We ran optB88-vdW//rev-vdW-DF2 on the reaction Mo(C2H5)Cp2Cl* → MoCp2Cl* + C2H5* on Mo(110) (remark: this method puts whole depositions too far uphill) and found that its Δ_rE for separately adsorbed species is -0.52 eV.
We ran DD-r²SCAN on the F_{O}-V_{Si} complex in alpha-quartz SiO2 (P3_221, trigonal) (energetically preferred configuration in each charge state) (remark: depends on the cell's size; not checked against measurements) and found that its defect relaxation volume in charge state -1 at E_F = E_VBM is -2.5 Å^3, its relaxation volume of the defect with charge -1, electron chemical potential at the CBM is -23.1 Å^3, its biaxial strain coefficient of the formation energy ((001) plane, tensile strain positive) in charge state -1, Fermi energy at the valence-band maximum is -76 meV/%, its lowest slope of formation energy vs. tensile strain among defect orientations, uniaxial stress along [100], charge -1, Fermi level at the valence band maximum is -56 meV/% and its max ∂E_form/∂ε for [100] uniaxial stress, tension positive, maximum taken over orientations, charge state q = -1, ε_F = VBM is -7 meV/%.
We ran DFT (r2SCAN) on wurtzite-structure Al0.67Sc0.33N with 8.33% of its cation sites occupied by B ((0001) film, -3% biaxial strain, one Al28Sc16B4N48 SQS, single-domain) (remark: not checked against measurements) and found that its piezoelectric modulus e33 is 1.49 C/m², its piezoelectric modulus e31 is -0.69 C/m², its piezoelectric modulus e15 is -0.47 C/m² and its piezoelectric stress constant e31,f of a clamped thin film is -1.44 C/m².
When an In atom (neighbours O at 2.07, 2.15, 2.19, 2.20, 2.32 and 2.45 Å; nearest metal Ga at 3.00 Å; 4.17 Å from the defect) at an O vacancy (charge +1; the missing O was bonded to 1 In and 3 Ga; nearest metals Ga at 2.1 Å, In at 2.1 Å, Ga at 2.2 Å, Ga at 2.4 Å and Ga at 3.2 Å) in amorphous In-Ga oxide (In:Ga = 1:2) is calculated with DFT (r2SCAN) (remark: a learned potential made the glass; it may ionize in a larger cell; this form is never the stable one in HSE06), the spin-up minus spin-down s-electron count in the atomic PAW sphere is 0.003 electrons, the p-orbital spin population in the atom's PAW sphere is 0.001 electrons and the local d spin magnetization in the PAW sphere is 0.000 electrons.
We ran binary-encounter-Bethe (BEB) theory on Hartree-Fock orbitals with an ωB97M-V threshold on gaseous TaOBr2 (name: dibromooxotantalum) (remark: not checked against measurements; Hartree-Fock's electronic state may differ from DFT's) and found that its electron-impact total ionization cross section (TICS) at 10 eV is 0.0865 Å², its electron-impact total ionization cross section (TICS) at 12 eV is 0.262 Å², its electron-impact total ionization cross section (TICS) at 15 eV is 1.84 Å², its electron-impact total ionization cross section (TICS) at 20 eV is 5.13 Å², its electron-impact total ionization cross section (TICS) at 30 eV is 9.07 Å² and its electron-impact total ionization cross section (TICS) at 50 eV is 12.0 Å².
We ran r²SCAN+rVV10 on wurtzite-structure AlN with 41.7% of its cation sites occupied by Sc ((0001) film, ε_xx = ε_yy = +1%, single SQS cell (Al28Sc20N48)) (remark: not checked against measurements) and found that its a is 3.341 Å and its lattice parameter c is 4.889 Å.
We ran DFT (LDA) on layered hexagonal (held flat) AlN with Sc on 16.7% of the cation sites (clamped to the wurtzite phase's (0001) plane at +3% biaxial strain, one quasi-random Al40Sc8N48 cell) (remark: not checked against measurements) and found that its relative energy with respect to the wurtzite film is 95.0 meV per formula unit.
When a Ge dangling-bond defect (three Si nearest neighbors) near the interface of SiO2 with (001)-oriented relaxed Si0.75Ge0.25 (0.5 Å into the Si0.75Ge0.25 from interface 2, total charge 0, reaction: Ge• + H2 → Ge-H + H) is calculated with r²SCAN+rVV10 (remark: one path at one site in one model; the same calculation in HSE06 missed its lab check), the relative energy of the initial state (zero: separated neutral dangling bond and H2 gas molecule) is -0.10 eV and the total-energy change from separated reactants to separated products is 1.47 eV.
We ran DFT (r2SCAN) on an O atom (bonded to 3 In; 3.14 Å from the defect) at interstitial H (charge -1; as H on metal; nearest metals Zn at 1.6 Å, In at 1.8 Å, In at 3.0 Å, Ga at 3.2 Å and In at 3.2 Å) in a-InGaZnO (In:Ga:Zn = 4:1:1) (remark: not checked against measurements; a learned potential made the glass; usually not the lowest form at this charge; without the cell's charged background, about 0.2 eV higher per unit of positive charge; with the core hole its sign may differ) and found that its initial-state ΔBE(O 1s) vs. the O mean in the defect-free film is -0.44 eV and its defect-induced initial-state shift in the O 1s binding energy of the same atom is -0.03 eV.
When the short-circuited Pt/PbTiO3/Pt heterostructure (tetragonal P4mm film, all layers (001)-oriented) (17 cation planes thick, ending in PbO, fcc Pt strained to fit the film, abrupt single-domain model, with Ca in place of all the outermost cations at its top interface, polarized toward the top interface, at the interface that the polarization points away from) is calculated with r²SCAN+rVV10 (remark: not checked against measurements), the number of contacts per unit area between film O and electrode Pt atoms is 6.6 per nm², the shortest O(film)–Pt(electrode) distance is 2.04 Å, the mean contact distance d(O_film–Pt_electrode) is 2.04 Å, the number of contacts per unit area between film Pb and electrode Pt atoms is 6.6 per nm², the shortest Pb(film)–Pt(electrode) distance is 2.73 Å and the mean contact distance d(Pb_film–Pt_electrode) is 2.73 Å.
We ran r²SCAN on HSE06 geometries on interstitial Fe in monoclinic HfO2 (P21/c) (charge 0, spin 1, about C1 symmetry) and found that its N↑ − N↓ summed over all Fe atoms is 2.40 electrons, its N↑ − N↓ summed over all Hf atoms is -0.40 electrons and its N↑ − N↓ summed over all O atoms is 0.00 electrons.
When O migration by the interstitial mechanism in Ta (Im-3m) (path: the lowest for long-range travel) is calculated with DFT (r2SCAN), the migration barrier is 1.08 eV.
We ran r²SCAN+rVV10 on single Bi atom on unsupported 1H-phase WSe2 monolayer with one W atom removed (in its adsorbed configuration, reached from the upper face) and found that its Bader charge of Bi is 0.87 e, its Hirshfeld magnetic moment of Bi is 0.07 μ_B, its total spin moment M_tot is 3 μ_B and its r_min(Bi–Se) is 2.62 Å.
We ran LAK + Boltzmann transport with a constant mean free path on Sc5Re2C7 (Cmmm, orthorhombic) (structure optimized with r2SCAN, axes chosen so that b > a > c) (remark: the same calculation in r2SCAN missed its lab check; so anisotropic that a polycrystal's value can lie far from the mean) and found that its apparent Hall density at T = 295 K based on the magnitude of the average R_H is 1.20 ×10²² cm⁻³ and its Hall mobility per nanometre of carrier mean free path (T = 295 K) is 1.90 cm2/V·s.
We ran RPBE//rev-vdW-DF2 on the reaction of adsorbed NH with adsorbed O to give adsorbed OH and adsorbed N on Si-terminated PtSi(011) (lattice constants b < a < c) (remark: not checked against measurements; the surface itself rearranges) and found that its Δ_rE for separately adsorbed species is 0.12 eV.
When Mg_{i} in ordered Ga0.125Al0.875N (Cm, monoclinic) (alloy with an ordered atomic arrangement) is calculated with hybrid DFT (HSE06) (remark: a lower state may be missing; the carriers may be the host's own; the host's gap may be too narrow; this method missed its lab check), the (0/+2) defect level above the top of the valence band is 4.32 eV and the (0/+2) defect level below the bottom of the conduction band is 0.91 eV.
When the reaction cyclo[C(CH2CH3)(SiH2)CHCHCHCH]* → cyclo[C(CH2CH3)(SiH)CHCHCHCH]* + H* on Si-terminated NiSi2(111) is calculated with r²SCAN+rVV10//rev-vdW-DF2 (remark: the same calculation in rev-vdW-DF2 missed its lab check), the E_TS − E_IS, with the adsorbed reactant as initial state is 0.49 eV.
We ran HSE06 on r²SCAN geometries on an In atom (bonded to 6 O; 2.72 Å from the defect) at an O vacancy holding one H (charge -1; as H on metal; the missing O was bonded to 3 In and 1 Ga; nearest metals In at 2.1 Å, Ga at 2.2 Å, In at 2.5 Å, In at 2.7 Å and In at 3.7 Å) in In-Ga-O in the amorphous phase (In:Ga at. ratio 3:1) (remark: such values missed their lab check, which had only other elements; a learned potential made the glass; it may ionize in a larger cell; metals trap two of the electrons, and in HSE06 such forms are almost never as stable as charge +1) and found that its C_Q (e²qQ/h) of ¹¹⁵In is 311 MHz.
We ran B2GP-PLYP-D3(BJ)//ωB97X-D3(BJ) on the gas-phase dissociative electron attachment e⁻ + ZrMeF → ZrF + CH3⁻ (remark: not checked against measurements; a ground state's spin is unsure; spin-contaminated) and found that its reaction threshold energy from thermochemistry at 0 K is 2.97 eV.
When the gas-phase reaction SiH(OMe)3 → Si(OMe)3 + H is calculated with ωB97M(2)//PBE0-D3(BJ), the BDE_298 is 408.1 kJ mol⁻¹.
When Y on B's site in zinc-blende BP (F-43m) is calculated with r²SCAN with HSE06 band edges, the highest stable charge state is 2 e and the lowest stable charge state q is 0.00 e.
When B–O bond cleavage in B(OH)2-OSi(OH)3 (a borosilicate glass cluster model) by H2PO4⁻ in aqueous solution (3 additional explicit water molecules, 1 M etchant, associative mechanism) is calculated with ωB97M-V/SMD//B3LYP-D4 (remark: this method missed its lab check), the ΔG of the reactant complex vs. separated reactants (25 °C) is -3.3 kJ mol⁻¹, the relative Gibbs energy of TS1 (B-O formation, 25 °C, separated reactants taken as zero) is 19.9 kJ mol⁻¹, the relative free energy ΔG of the adduct IM1 at 25 °C (separated reactants taken as zero) is 8.0 kJ mol⁻¹, the Gibbs free energy of the second intermediate (adduct) relative to the separated reactants at 25 °C is 33.8 kJ mol⁻¹ and the ΔG_PC relative to isolated reactants (T = 25 °C) is 6.7 kJ mol⁻¹.
When the gas-phase reaction Al(acac)Cl2 → Al(acac)Cl + Cl (acac: acetylacetonate) is calculated with ωB97M(2)//PBE0-D3(BJ) (remark: not checked against measurements), the reaction enthalpy Δ_rH at T = 298 K is 522.4 kJ mol⁻¹.
We ran RPBE//rev-vdW-DF2 on Al(CH3)F2 on Rh(111) (remark: the same calculation in rev-vdW-DF2 missed its lab check; some starts fell apart, so it may be short-lived) and found that its adsorption energy (negative values indicate binding) is -0.37 eV and its energy of formation from Al(s), CH4(g), HF(g) and H2(g) is -2.25 eV.
We ran DFT (r2SCAN) on an excess Y atom in non-crystalline Si3N4 (defect charge +2, E_F at mid-gap, mean over cells (lowest-energy site in each)) (remark: not checked against measurements; a learned potential made the glass; the guest binds to a flaw of the glass in some cells; charge or spin leaves the guest in some cells; an electronic state is unsure; the glass settled further in some cells) and found that its solution energy relative to bulk Y is -0.63 eV and its E_sol (ref. free Y atom) is -4.74 eV.
We ran r²SCAN on HSE06 geometries on Mg on In's site next to a vacancy of In in bixbyite In2O3 (Ia-3) (charge -1, spin 1/2, on the In site with 6 O at a mean 2.18 Å and the In site with 6 O at a mean 2.19 Å, about C1 symmetry, nucleus: In with 6 O at 2.14 to 2.42 Å, 3.28 Å from the atom with the most spin) and found that its e²Qq/h of ¹¹⁵In is 193 MHz and its Voronoi spin population of the atom is -0.002 electrons.
We ran PW6B95-D3(BJ)//ωB97X-D3(BJ) on the O-transfer channel of the gas-phase RhCl(CO) + N2O reaction leading to RhOCl(CO) + N2 (remark: the same calculation in ωB97M-V missed its lab check on transition metals' reaction enthalpies) and found that its enthalpy change of the reaction at 298 K is -116.8 kJ mol⁻¹.
We ran scalar-relativistic r²SCAN on a pair of neutral Sc and Au atoms in vacuum (lowest-lying state found, measured from the free-atom dissociation limit) (remark: not checked against measurements) and found that its energy relative to the separated atoms at R = 2.2 Å is -2.709 eV.
We ran RPBE-D3//r²SCAN+rVV10 on WCl5 adsorbed on bare anatase TiO2(101) (coverage 0.86 per nm², intact) (remark: not checked against measurements) and found that its E_ads (negative for stable adsorption) is -1.64 eV.
We ran DD-PBE0 on HSE06 geometries on the Pt_{Si}-O_{i} complex in Si (charge -1, spin 1/2, about Cs symmetry, nucleus: O with 2 Si at 1.61 to 1.63 Å, part of the defect, 3.02 Å from the atom with the most spin) (remark: sensitive to the k-mesh) and found that its isotropic ¹⁷O HFCC is 0.95 MHz, its oxygen-17 anisotropic hyperfine constant b, defined by A∥ = a + 2b is -0.07 MHz, its eQV_zz/h at the ¹⁷O nucleus is -5.15 MHz and its Voronoi spin population of the atom is 0.004 electrons.
When the gas-phase electron-impact dissociative ionization e + TeO2Cl → TeO2⁺ + Cl + 2e is calculated with CCSD(T)//ωB97X-D3(BJ) (remark: not checked against measurements; spin-contaminated), the reaction threshold energy from thermochemistry at 0 K is 11.87 eV.
When the Zr_{Co}-V_{Co} complex in CaF2-type CoSi2 (minimum-energy geometry along the jump path) is calculated with RPBE (remark: a rival form or path lies close; not checked against measurements), the defect relaxation volume is 12.3 Å^3.